{"formula": "OH-terminated amorphous SiO2 (4.1 OH nm⁻²)", "case": "band of the O-H stretch of OH bonded to Hf (the lower in wavenumber of 2 such; one mode per cell) at the reacting site before the step O-H* + O-Hf(OH)3* → (O)2Hf(OH)2* + H2O (earlier: HfCl4 binds at O-H and loses Cl as HCl, then H2O replaces the grafted group's Cl with OH, releasing HCl (three times)), lateral cell size 1.5 nm²", "xc": "PBEsol", "remark": "not checked against measurements; one small patch, and a learned potential made the glass; rough, from few k-points", "absolute IR intensity A per cell (E ∥ surface, both directions summed) [km/mol]": 53}